Simulation summary

| Crystal | Space group | Case | Theory | Result |
|---|---|---|---|---|
| Nb<sub>2</sub>VMo | P4/mmm | - | r2SCAN+SOC | near-Fermi-level density of states (DOS, window half-width ≈ 0.2 eV) 1.180 states/eV per atom; ⟨v<sub>F</sub>⟩ 4.661 10⁵ m/s |
| SrCa<sub>3</sub>Au<sub>4</sub>P<sub>4</sub> | C2/m | - | r2SCAN meta-GGA | formation energy per atom -1.0 eV atom⁻¹ |
| Na<sub>2</sub>Tl<sub>3</sub>Br<sub>5</sub> | C2/m | - | evGW0@r2SCAN | calculated VBM–CBM gap 4.3 eV |
| V<sub>3</sub>Ta<sub>2</sub>MoC<sub>6</sub> | P4mm | - | HSE06 hybrid DFT | average volume per atom 10 Å³ per atom |
| NbAuLi | Cmme | at 6 GPa | SG4 | average volume per atom 15 Å³ per atom |
| HfPtCu2 | P4/mmm | - | DFT-LDA | near-Fermi-level density of states (DOS, window half-width ≈ 0.2 eV) 0.907 states/eV per atom; ⟨v<sub>F</sub>⟩ 3.207 10⁵ m/s |
| ordered Ba<sub>0.75</sub>Ca<sub>0.25</sub> | Pmm2 | - | PET-OMAD-S (machine-learned potential) | formation energy per atom 0.0 eV atom⁻¹ |
| CsSr<sub>2</sub>F<sub>5</sub> | I4/mmm | - | rev-vdW-DF2 | average volume per atom 20 Å³ per atom |